Computed values

At the MS0 level, VTiNb2S6O2 [C2/m] (remark: doubtful: it includes the strain energy of another functional's geometry) shows a ΔE_mix vs. Cmmm Nb2TiVO8 and Cmmm Nb2TiVS8 of 28 meV atom⁻¹.
At the AM05 level, VTiNb2S5O3 [Cm] (remark: doubtful: it includes the strain energy of another functional's geometry) shows a ΔE_mix vs. Cmmm Nb2TiVO8 and Cmmm Nb2TiVS8 of 96.45 meV atom⁻¹.